Q: What does harmonic transition-state theory on rev-vdW-DF2 give for bond cleavage in TiCl$_4$* giving TiCl$_3$* + Cl* on Si-terminated C54-TiSi$_2$(111) after preadsorption of 5.9 I atoms nm⁻² (slab area 1.36 × 10⁻¹⁴ cm² per cell) (remark: this method missed its lab check on clean surfaces' barriers; the layer has a lower arrangement that the search missed; only an estimate, as no saddle converged; may be too fast, as any rise to the separated fragments isn't counted)?
A: The log10(k$_f$/s⁻¹) at 200 °C is 5.8, the log10(k$_f$/s⁻¹) at 300 °C is 6.8 and the log10(k$_f$/s⁻¹) at 400 °C is 7.5.

Task: estimate the harmonic transition-state theory on r2SCAN+rVV10//rev-vdW-DF2 result for the reaction N2H4* → 2 NH2* on Rh(211) precovered with 1.7 hfac per nm² (1.78 nm² cell, hfac: hexafluoroacetylacetonate) (remark: the same calculation in rev-vdW-DF2 missed its lab check on clean surfaces' barriers; the layer rearranges into a higher form than its reference, and a lower one may exist; the layer has a lower arrangement that the search missed; the search may have missed a lower arrangement of the layer; the slab's lower magnetic state isn't used).
Answer: log10(k$_f$/s⁻¹) at 200 °C 7.0, log10(k$_f$/s⁻¹) at 300 °C 8.3 and log10(k$_f$/s⁻¹) at 400 °C 9.1

Task: estimate the harmonic transition-state theory on rev-vdW-DF2 result for the reaction NiCl2* + H* → NiCl* + HCl* on Ni-terminated δ-Ni2Si(100) (axes b < a < c) precovered with 11.5 H per nm² (1.05 nm² cell) (remark: this method missed its lab check on clean surfaces' barriers; the layer rearranges into a higher form than its reference, and a lower one may exist; the path's real top is probably higher; only an estimate, as no saddle converged).
Answer: log10 of the forward rate coefficient in s⁻¹ per surface site at 200 °C, for unit coverages of the reactants 8.4, log10 of the forward rate coefficient in s⁻¹ per surface site at 300 °C, for unit coverages of the reactants 9.2 and log10 of the forward rate coefficient in s⁻¹ per surface site at 400 °C, for unit coverages of the reactants 9.8

Task: estimate the harmonic transition-state theory on r2SCAN+rVV10//rev-vdW-DF2 result for AlCl3* → AlCl2* + Cl* on I-precovered, Al-terminated Al3Ti(110) (6.4 I/nm²) (1.4 nm² surface supercell) (remark: the same calculation in rev-vdW-DF2 missed its lab check on clean surfaces' barriers; an adsorbed state may be short-lived; the layer has a lower arrangement that the search missed; the saddle has no imaginary mode on a rigid slab; getting through the layer probably has a higher barrier; the saddle is mainly another motion than the bond's breaking; may be too fast, as any rise to the separated fragments isn't counted).
Answer: log10(k$_f$/s⁻¹) at 200 °C -4.7, log10(k$_f$/s⁻¹) at 300 °C -1.9 and log10(k$_f$/s⁻¹) at 400 °C 0.1

Task: estimate the harmonic transition-state theory on r2SCAN+rVV10//rev-vdW-DF2 result for the reaction NiCp(NO)* → Ni(cyclo[CCHCHCHCH])(NO)* + H* on Al/Ni-terminated NiAl(110) precovered with 22.4 Ni per nm² (slab area 0.94 × 10⁻¹⁴ cm² per cell) (remark: the same calculation in rev-vdW-DF2 missed its lab check on clean surfaces' barriers; the surface itself rearranges; may include the slab's own magnetism; the layer rearranges into a higher form than its reference, and a lower one may exist; an adsorbed state may be short-lived; may be too fast, as any rise to the separated fragments isn't counted).
Answer: log10(k$_f$/s⁻¹) at 200 °C 4.1, log10(k$_f$/s⁻¹) at 300 °C 5.7 and log10(k$_f$/s⁻¹) at 400 °C 6.8

Task: estimate the harmonic transition-state theory on r2SCAN+rVV10//rev-vdW-DF2 result for the bond-breaking step that turns adsorbed CH$_2$CCHC(CH$_2$)O into adsorbed CH$_2$C(O)CHCCH plus hydrogen adatom on Al/Ru-terminated RuAl(110) (remark: the same calculation in rev-vdW-DF2 missed its lab check on barriers; the slab's lower magnetic state isn't used).
Answer: log10(k$_f$/s⁻¹) at 200 °C 12.3, log10(k$_f$/s⁻¹) at 300 °C 12.5, log10(k$_f$/s⁻¹) at 400 °C 12.6 and log10 of the reverse rate constant in s⁻¹ at 300 °C, per site at unit coverages 6.7

Q: What does harmonic transition-state theory on r2SCAN+rVV10//rev-vdW-DF2 give for the reaction ZrBr4* + SiCl3* → ZrBr3* + SiBrCl3* on Si-terminated ZrSi2(021) (axes c < a < b) (remark: the same calculation in rev-vdW-DF2 missed its lab check on barriers; close to its periodic image, so may depend on the cell's size; only an estimate, as no saddle converged; further bonds break past the saddle)?
A: The log10 of the forward rate coefficient in s⁻¹ per surface site at 200 °C, for unit coverages of the reactants is -3.5, the log10 of the forward rate coefficient in s⁻¹ per surface site at 300 °C, for unit coverages of the reactants is -0.7, the log10 of the forward rate coefficient in s⁻¹ per surface site at 400 °C, for unit coverages of the reactants is 1.3 and the log10 of the reverse rate constant in s⁻¹ at 300 °C, per site at unit coverages is 7.6.

Task: estimate the harmonic transition-state theory on rev-vdW-DF2 result for the bond-breaking step CH$_3$OH* → CH$_2$OH* + hydrogen adatom on molybdenum (110) with a preadsorbed C$_6$H$_6$ density of 1.7 nm⁻² (slab area 1.75 × 10⁻¹⁴ cm² per cell) (remark: this method missed its lab check on clean surfaces' barriers).
Answer: log10(k$_f$/s⁻¹) at 200 °C 6.7, log10(k$_f$/s⁻¹) at 300 °C 7.7, log10(k$_f$/s⁻¹) at 400 °C 8.3 and log10 of the reverse rate constant in s⁻¹ at 300 °C, per site at unit coverages 1.9

Task: estimate the harmonic transition-state theory on r2SCAN+rVV10//rev-vdW-DF2 result for Si$_2$H$_6$* → SiH$_3$SiH$_2$* + H* on Si-terminated TiSi(210) (b < c < a) (remark: the same calculation in rev-vdW-DF2 missed its lab check on barriers; an adsorbate has partly split; the barrier may be far too high, as the path may not begin at the reactant's lowest pose; no saddle, as the path falls straight to the products).
Answer: log10(k$_f$/s⁻¹) at 200 °C 10.0, log10(k$_f$/s⁻¹) at 300 °C 10.5 and log10(k$_f$/s⁻¹) at 400 °C 10.9

Q: What does harmonic transition-state theory on rev-vdW-DF2 give for the reaction Cu(cod)* → Cu* + cod* on Al/Cu-terminated η2-CuAl(001) (axes b < c < a) (cod: 1,5-cyclooctadiene) (remark: this method missed its lab check on barriers)?
A: The log10(k$_f$/s⁻¹) at 200 °C is 3.1, the log10(k$_f$/s⁻¹) at 300 °C is 4.8, the log10(k$_f$/s⁻¹) at 400 °C is 6.1 and the log10 of the reverse rate constant in s⁻¹ at 300 °C, per site at unit coverages is 5.9.

Q: What does harmonic transition-state theory on rev-vdW-DF2 give for the reaction Pt(CH2CHCH2)2* → Pt(CH2CHCH2)* + CH2CHCH2* on Si-terminated PtSi(011) (axes b < a < c) precovered with 3.8 CH2CHCH2 per nm² (slab area 1.58 × 10⁻¹⁴ cm² per cell) (remark: this method missed its lab check on clean surfaces' barriers; the layer rearranges into a higher form than its reference, and a lower one may exist; no saddle, and the path may rise further; may be too fast, as any rise to the separated fragments isn't counted)?
A: The log10(k$_f$/s⁻¹) at 200 °C is 8.8, the log10(k$_f$/s⁻¹) at 300 °C is 9.7 and the log10(k$_f$/s⁻¹) at 400 °C is 10.2.

Q: What does harmonic transition-state theory on r2SCAN+rVV10//rev-vdW-DF2 give for the reaction NH* → H* + N* on Pt(111) (remark: the same calculation in rev-vdW-DF2 missed its lab check on barriers)?
A: The log10(k$_f$/s⁻¹) at 200 °C is 0.5, the log10(k$_f$/s⁻¹) at 300 °C is 2.8, the log10(k$_f$/s⁻¹) at 400 °C is 4.4 and the log10 of the reverse rate constant in s⁻¹ at 300 °C, per site at unit coverages is 3.7.